According to PET-OMat-S (machine-learned potential), AlCu<sub>8</sub> (space group I4/mmm, #139) has a bulk modulus B<sub>0</sub> of 137 GPa.